Calculated properties

crystal	space group	theory	remark	enthalpy of formation [eV/atom]
eulytite (Bi4Si3O12)	-	LDA	doubtful: it includes the strain energy of another functional's geometry	-2.36
KRb2TiCl6	R-3, no. 148	r2SCAN+D3(BJ)-ATM	doubtful: it includes the strain energy of another functional's geometry	-2.20